Simulation summary

1. CeFe₃(BO₃)₄ in No. 155: r2SCAN+U cerium 5d occupation number per atom 1.1, barycentre of the filled part of the Ce 5d band referenced to the valence band edge Ev -5.26 eV, cerium 4f occupation number per atom 1.2, barycentre of the filled part of the Ce 4f band referenced to the valence band edge Ev -0.26 eV, iron 3d occupation number per atom 5.6, barycentre of the filled part of the Fe 3d band referenced to the valence band edge Ev -7.73 eV
2. AuSnSe₂ in No. 166: r2SCAN gold 5d occupation number per atom 9.6, occupied Au 5d band center relative to the Fermi level -3.76 eV, tin 5s occupation number per atom 1.7, occupied Sn 5s band center relative to the Fermi level -6.61 eV, tin 5p occupation number per atom 1.9, selenium 4p occupation number per atom 4.5